Crystal	Case	Functional	Remark	Vacuum-level difference ΔE_vac between the two sides (absolute value) [eV]
a free-standing (111) film of 5 cation layers cut from cubic P-43m ZrO2	with 4 H2O taken up on each face per 45 Å² cell	LDA on r2SCAN+rVV10 geometries	not checked against measurements; the film left that phase as it relaxed, and what it became depends on the search; some molecules are loosely bound and turn easily; sensitive to the arrangement of H	0.46